First-principles data

According to r²SCAN, PdSbAs in P2<sub>1</sub>3, No. 198 has an As NQCC (absolute value) of 24.6 MHz and an As NQR frequency ν<sub>NQR</sub> (highest line) of 12.3 MHz.
At the r2SCAN+rVV10 level, C<sub>2</sub>H<sub>8</sub>Mn<sub>2</sub>N<sub>2</sub>Se<sub>2</sub> in Pbca, No. 61 shows a Mn NQCC (absolute value) of 14.1 MHz, a Mn NQR frequency ν<sub>NQR</sub> (highest line) of 4.06 MHz, a carbon electric field gradient (V<sub>zz</sub>) of 2.53 ×10²¹ V/m², an electric field gradient asymmetry η at the carbon nucleus of 0.33, a selenium electric field gradient (V<sub>zz</sub>) of 1.97 ×10²¹ V/m² and an electric field gradient asymmetry η at the selenium nucleus of 0.80.
At the r2SCAN+U level, GaVO<sub>3</sub> in P2<sub>1</sub>/m, No. 11 shows a V NQCC (absolute value) of 7.18 MHz and a V NQR frequency ν<sub>NQR</sub> (highest line) of 1.49 MHz.
At the r²SCAN level, TiNbSi<sub>2</sub>Sb<sub>2</sub> in P4mm, No. 99 shows a Nb NQCC (absolute value) of 37.9 MHz, a Nb NQR frequency ν<sub>NQR</sub> (highest line) of 6.32 MHz, a silicon electric field gradient (V<sub>zz</sub>) of -4.76 ×10²¹ V/m² and an electric field gradient asymmetry η at the silicon nucleus of 0.11.
According to r²SCAN, La<sub>2</sub>Co<sub>3</sub>NiP<sub>4</sub> in P-4m2, No. 115 has a Ni NQCC (absolute value) of 12.8 MHz and a Ni NQR frequency ν<sub>NQR</sub> (highest line) of 6.39 MHz.
According to r²SCAN, Mg<sub>3</sub>PdAl<sub>3</sub>Si<sub>2</sub> in P-62m, No. 189 has a Pd NQCC (absolute value) of 88.5 MHz, a Pd NQR frequency ν<sub>NQR</sub> (highest line) of 26.5 MHz, an aluminum electric field gradient (V<sub>zz</sub>) of 0.76 ×10²¹ V/m², an electric field gradient asymmetry η at the aluminum nucleus of 0.29, an Al NQCC (absolute value) of 2.68 MHz and an Al NQR frequency ν<sub>NQR</sub> (highest line) of 0.791 MHz.
At the r2SCAN+U level, maricite NaNiPO<sub>4</sub> shows a Ni NQCC (absolute value) of 32.5 MHz, a Ni NQR frequency ν<sub>NQR</sub> (highest line) of 18.7 MHz, a phosphorus electric field gradient (V<sub>zz</sub>) of 0.75 ×10²¹ V/m² and an electric field gradient asymmetry η at the phosphorus nucleus of 0.80.
At the r²SCAN level, CaPtAs<sub>2</sub> in P2/m, No. 10 shows an As NQCC (absolute value) of 133 MHz and an As NQR frequency ν<sub>NQR</sub> (highest line) of 66.5 MHz.
According to r2SCAN+rVV10, Pb<sub>6</sub>O<sub>4</sub>(BO<sub>3</sub>)(NO<sub>3</sub>) in Pmmn, No. 59 has a N NQCC (absolute value) of 0.188 MHz and a N NQR frequency ν<sub>NQR</sub> (highest line) of 0.171 MHz.
At the r²SCAN level, Hf<sub>2</sub>TaPd in P4/mmm, No. 123 shows a Ta NQCC (absolute value) of 2150 MHz, a Ta NQR frequency ν<sub>NQR</sub> (highest line) of 461 MHz, a palladium electric field gradient (V<sub>zz</sub>) of -8.54 ×10²¹ V/m², an electric field gradient asymmetry η at the palladium nucleus of 0.00, a Pd NQCC (absolute value) of 136 MHz and a Pd NQR frequency ν<sub>NQR</sub> (highest line) of 40.9 MHz.
At the r²SCAN level, MgTi<sub>2</sub>Pd<sub>3</sub> in P4/mmm, No. 123 shows a Ti NQCC (absolute value) of 2.82 MHz and a Ti NQR frequency ν<sub>NQR</sub> (highest line) of 0.605 MHz.
According to r2SCAN+U, RbCaUBr<sub>6</sub> in P-31c, No. 163 has a Ca NQCC (absolute value) of 0.019 MHz, a Ca NQR frequency ν<sub>NQR</sub> (highest line) of 0.004 MHz, a bromine electric field gradient (V<sub>zz</sub>) of -7.18 ×10²¹ V/m², an electric field gradient asymmetry η at the bromine nucleus of 0.42, a Br NQCC (absolute value) of 53.6 MHz and a Br NQR frequency ν<sub>NQR</sub> (highest line) of 27.6 MHz.